- polar orthorhombic (Pca21) HfO2 with Y on 12.5% of the cation sites and compensating vacancies on 3.12% of the O sites, (001) film, -2% biaxial strain, Hf28Y4O62 SQS cell, homogeneous polarization switching via the tetragonal phase: r²SCAN+rVV10 (remark: this method missed its lab check; real films switch at far lower fields) intrinsic coercive field from the path's steepest slope (forward) 8.7 MV/cm, intrinsic coercive field from the path's steepest slope (backward) 4.1 MV/cm
- Si0.25Ge0.75(001)-2×1 (clean), gain peak (mostly the antisymmetric P-H stretch of PH2 bonded to Si) in the infrared difference spectrum (after less before, reacting groups only, field normal to the surface, 20 cm-1 line width) of the step PH3(g) → PH2* + H* (at the two atoms of one dimer (bare Si and bare Si)), computational cell 2.5 nm² in area: r²SCAN+rVV10 (remark: the product may have lower forms) harmonic wavenumber 2358 cm-1
- amorphous indium gallium zinc oxide with an atomic ratio of In:Ga:Zn = 4:1:1, In atom (neighbours O at 2.02, 2.03, 2.03 and 2.14 Å; nearest metal In at 3.35 Å; 3.93 Å from the defect) at an O vacancy holding one H (charge 0; as H on metal; the missing O was bonded to 3 In; nearest metals Ga at 2.0 Å, In at 2.3 Å, In at 2.3 Å, In at 2.6 Å and In at 3.7 Å): HSE06 on r²SCAN geometries (remark: not checked against measurements; a learned potential made the glass; the structure isn't a minimum in HSE06; it may ionize in a larger cell; this method's Ga and In couplings were 30 to 70% too small in two measured radicals; the isotropic part lacks core polarization; this form is never the stable one in HSE06) isotropic ¹¹⁵In hyperfine coupling 93.0 MHz, principal ¹¹⁵In hyperfine value (smallest in size) 88.0 MHz, principal ¹¹⁵In hyperfine value (middle in size) 88.0 MHz, principal ¹¹⁵In hyperfine value (largest in size) 104 MHz
- amorphous Al2O3 on an amorphous InGaZnO4 substrate, Zn atom (bonded to 4 O at 1.96 to 2.02 Å; 2.5 Å from the defect's centre; 3.9 Å into the amorphous InGaZnO4 from the interface) at an O vacancy with added H (charge +3; 1.6 Å into the amorphous InGaZnO4 from the interface) in a stack: r²SCAN ΔSCF on HSE06 geometries (remark: atoms' shifts narrowly missed their lab check; one small model of the interface; includes a wider rearrangement of the stack; an unsure alignment; atoms move off their sites; the passivant doesn't stay bonded at the defect) core-level Zn 2p binding-energy shift (relative to the same atom without the defect) 0.89 eV
- AlAs (F-43m) with Si on 6.25% of the Al sites (1.4×10²¹ cm⁻³), periodic array of neutral dopants, at the undoped r2SCAN lattice, no spin-orbit coupling: LAK on r²SCAN geometries (remark: not checked against measurements) Fermi level above the conduction band edge (undoped host with as many electrons in rigid bands) 0.445 eV, density of states at the Fermi level (undoped host with as many electrons in rigid bands) 5.6e+21 per eV per cm³
- zirconium diboride (#191), Na_Zr, chemical potentials bounded by the elemental phases or spontaneous vacancy formation, competing compounds not considered: PBEsol on r²SCAN geometries (remark: not checked against measurements; may not be converged with the cell's size) solution energy (Zr-rich, Na from bulk Na) 4.60 eV, solution energy (B-rich, Na from bulk Na) 1.36 eV
- (-111)-oriented monoclinic ZrO2 after surface hydroxylation (4.5 × 10¹⁴ OH/cm² in bridging sites), Co atom (in C12H10Co2O6; bonded to 6 C and Co) of reacted dicobalt hexacarbonyl tert-butylacetylene (rearranged), at a coverage of 0.75/nm²: r²SCAN ΔSCF on r²SCAN+rVV10 geometries (remark: its lab check passed, but had no case like this; its calibration, in a metal, may not carry over; other products may be lower; less sure for a transition metal in a compound) core-level Co 2p3/2 binding energy (from the vacuum level of the adsorbate-free surface, calibrated to one measured line) 786.00 eV
- tetragonal (P42/nmc) ZrO2 with Ti on 12.5% of the cation sites, clamped to the polar phase's (111) plane at +2% biaxial strain, in its own lowest orientation, one quasi-random Zr28Ti4O64 cell: GGA-PBEsol (remark: the same calculation in r2SCAN+rVV10 missed its lab check; the polar phase is strongly distorted; the tetragonal cell is distorted, and is tetragonal only on average) energy relative to the polar Pca21 film 0.3 meV per formula unit
- polar orthorhombic (Pca21) Hf0.5Zr0.5O2 with Mg on 6.25% of the cation sites and W on 6.25% of the cation sites, stress-free, one quasi-random Hf14Zr14Mg2W2O64 cell: HSE (remark: not checked against measurements) lattice constant a 5.254 Å, lattice constant b 5.022 Å, lattice constant c 5.060 Å
- a single Ir adatom at a B step (with a triangular microfacet), with Zn in every second site of its edge, of Ir(111): r²SCAN+rVV10 (remark: this method missed its lab check on barriers; the adatom is metastable, as it's lower once it enters or rearranges the surface; the added element's arrangement is assumed) barrier for descending the step by exchange, from its upper edge 0.484 eV, Ehrlich-Schwoebel barrier by exchange (descent saddle less terrace saddle) -0.121 eV
- shorted capacitor of polar (Pca21) Hf0.5Zr0.5O2 (001) on Ti-ended TiN(111) and under Pd(111), 8 cation planes thick, ordered alloy, rock-salt TiN and fcc Pd strained to fit the film, abrupt single-domain model, polarization counted from cubic fluorite, polarized toward the top interface: TASK on r²SCAN+rVV10 geometries (remark: not checked against measurements; the top electrode is strained by up to 5.4%) out-of-plane electric field in the film (negative if it opposes the polarization) 13.7 MV/cm
- gas-phase abstraction Al(CH3CH(CH3)O)(CH3)2 + Br → Al(CH3CH(CH3)O)(CH2)(CH3) + HBr: CCSD(T)//ωB97X-D3(BJ) reaction enthalpy at 298 K 46.5 kJ/mol
- amorphous In-Zn oxide (In:Zn = 1:1), O atom (neighbours Zn at 1.98 Å (which has 4 O), Zn at 1.99 Å (4 O), Zn at 2.04 Å (4 O), In at 2.24 Å (5 O)), defect-free, quenched sample 7, 1 eV broadening, energy scale calibrated to ZnO's measured peak: r²SCAN with half a core hole (remark: not checked against measurements; a learned potential made the glass) peak cross-section of the O K-edge absorption (1st of 3 peaks) 1.07 Mb, peak cross-section of the O K-edge absorption (2nd of 3 peaks) 1.02 Mb, peak cross-section of the O K-edge absorption (3rd of 3 peaks) 0.47 Mb
- cubic indium oxide, Au_In, charge +1, spin 1/2, on the In site with 6 O at a mean 2.18 Å, about Ci symmetry, nucleus: In with 6 O at 2.12 to 2.28 Å, 3.38 Å from the atom with the most spin, mean of 2 alike: PBEsol on HSE06 geometries (remark: this charge is never the stable one; the isotropic part lacks core polarization) isotropic ¹¹⁵In hyperfine coupling a -48.5 MHz, axial ¹¹⁵In hyperfine coupling b (A∥ = a + 2b) -0.81 MHz
- As vacancy with added F near the interface of Al2O3 on cation-terminated In0.5Ga0.5As(001), 7.9 Å beneath interface 1 in In0.5Ga0.5As, upper cation-terminated (001) In0.5Ga0.5As–Al2O3 interface: HSE (remark: one site in one model; shallow levels aren't counted) stable charge with the Fermi level at the VBM of In0.5Ga0.5As 2 e, stable charge with the Fermi level at the CBM of In0.5Ga0.5As 0.00 e
- the aqueous oxidation of the Si-H bond of SiH(NH2)2-H (a cluster model of hydrogen-rich nitride or polysilazane) by H2O2, 3 further explicit waters, etchant at 1 mol/L, an alternative to the lowest path found, multistep oxidation: DLPNO-CCSD(T)/CBS//B3LYP-D4 plus ωB97M-V/SMD solvation (remark: this method missed its lab check) Gibbs energy barrier at 25 °C (largest rise from the reactants or any minimum reached first) 76.6 kJ/mol